Calculated properties

Within rev-vdW-DF2, atomic I adsorbed on Si-terminated Mo3Si(110) is found to have a zero-point energy change on adsorption of 0.01 eV, a net Bader charge on the adsorbate of -0.37 e, a work function change on adsorption (one adsorbate per 1.35 nm²) of 0.13 eV and a highest harmonic wavenumber of the adsorbate of 106 cm-1. Within HSE06-D3(BJ)//r²SCAN+rVV10, the reaction BuCHCH2 → C6H12(CH3)* (in which the surface's Si-C bond parts, with what it took from the surface in brackets; BuCHCH2 = 1-hexene) on SiOCH, modeled as methylated amorphous SiO2 with 2.8 Si-CH3 and 1.4 OH per nm² (A = 1.45 nm² per cell) (remark: not checked against measurements; one patch of a glass that a learned potential made; the slab may have a lower form) is found to have a reaction energy (from the separated reactants to the adsorbed products) of -1.27 eV. the Mo (bcc) Σ57[-111](871) STGB was studied in RPBE (remark: not checked against measurements), where its work of separation equals 4.07 J/m². Within PBEsol on HSE06 geometries, a tin vacancy in tetragonal rutile stannic oxide (charge -1, spin 1/2, about C1 symmetry, nucleus: O with 1 O at 1.31 Å and 2 Sn at 2.25 to 2.26 Å, 1.31 Å from the atom with the most spin) (remark: the state is in doubt) is found to have an isotropic ¹⁷O hyperfine coupling a of -19.9 MHz, an axial ¹⁷O hyperfine coupling b (A∥ = a + 2b) of -57.4 MHz, a quadrupole coupling eQVzz/h of ¹⁷O of -12.8 MHz and a net spin on the atom (in its Voronoi cell) of 0.337 electrons. Within optB88-vdW//rev-vdW-DF2, the reaction Ir(cyclo[CCH2CH2CHCHCH2CH2CH])* → Ir* + cyclo[CCH2CH2CHCHCH2CH2CH]* on Ir(111) precovered with 3.9 O per nm² (in-plane cell area 1.03 nm²) (remark: this method puts whole depositions too far uphill) is found to have a reaction energy (each species adsorbed separately) of 0.64 eV. An ordered monolayer of the thiol C4H10S (R-SH → RS* + ½ H2, R = butyl) on bare Co(0001) substrate (5.44 molecules/nm², 2 per cell) was studied in BEEF-vdW on rev-vdW-DF2 geometries (remark: not checked against measurements; uncertain by about 0.2 μB), where its change in the ferromagnetic slab's spin moment on coating equals -0.3 μB per molecule. Within DFT-r2SCAN, nitrogen in an interstitial position complexed with hydrogen in an interstitial position in baddeleyite-type hafnium dioxide (total magnetic moment 1 μB for q = +1 and 0 μB for q = 0, metastable configuration at q = 0) (remark: one charge is never the lowest (negative U); such values missed their lab check) is found to have an emission width at 0 K (electron capture at charge +1) of 0.58 eV. the gas-phase reaction MoOCl4 + Si(NH2)(OSiH3)3 → Mo(OSi(OSiH3)3)(NH2)Cl4 (second reactant: a molecular model of an amino group on oxide; surface modeled: silicon oxynitride) was studied in ωB97M-V//ωB97X-D3(BJ) (remark: not checked against measurements), where its reaction enthalpy at 298 K equals -6.7 kJ/mol, its Gibbs energy of reaction at 100 °C and 1 bar equals 72.0 kJ/mol, its Gibbs energy of reaction at 200 °C and 1 bar equals 93.3 kJ/mol, its Gibbs energy of reaction at 300 °C and 1 bar equals 114.6 kJ/mol and its Gibbs energy of reaction at 400 °C and 1 bar equals 135.7 kJ/mol. Within PBEsol ΔSCF on r²SCAN+rVV10 geometries, an F atom (bonded to Ga and Zn of the surface) of reacted F2 (split into F (on Ga and Zn) and F (on Ga)) on non-crystalline InGaZnO4 carrying 6.9 OH per nm² of surface (adsorbed at an areal density of 0.86/nm²) (remark: its lab check passed, but had no case like this; one small patch, and a learned potential made the glass; the surface is metastable, as it has a lower form; other products may be lower) is found to have a core-level F 1s binding energy (from the vacuum level of the adsorbate-free surface, calibrated to one measured line) of 688.65 eV. An O atom (bonded to 2 Si at 1.61 to 1.62 Å with an angle of 125°; 2.3 Å into the amorphous SiO2 from the SiO2/HfO2 interface nearest the channel's upper face) in a stack of La-incorporated HfO2/SiO2 on Si(001) was studied in r²SCAN ΔSCF on HSE06 geometries (remark: atoms' shifts narrowly missed their lab check; one small model of the interface), where its core-level O 1s binding-energy shift (relative to the mean line inside the amorphous SiO2 on the channel's upper face) equals -0.12 eV. the gas-phase ligand exchange TiF4 + SiH2Cl2 → TiClF3 + SiH2ClF was studied in transition-state theory with Eckart tunneling on ωB97M-V//ωB97X-D3(BJ) (remark: not checked against measurements), where its log10 of the reaction probability per collision (100 °C, high-pressure limit) equals -13.6, its log10 of the reaction probability per collision (200 °C, high-pressure limit) equals -11.8, its log10 of the reaction probability per collision (300 °C, high-pressure limit) equals -10.6 and its log10 of the reaction probability per collision (400 °C, high-pressure limit) equals -9.7. Within RPBE ΔSCF on r²SCAN+rVV10 geometries, a surface Ti atom (bonded to 5 N, and to Si of the adsorbate; level with the adsorbate-free surface's top heavy atom) beside reacted SiH2Cl2 (split into ClH2Si (on Ti) and Cl (on Ti)) on bare TiN(100) (coverage 0.86 per nm²) (remark: its lab check passed, but had no case like this; other products may be lower) is found to have a core-level Ti 2p3/2 binding-energy shift (relative to the substrate's own line) of 0.01 eV.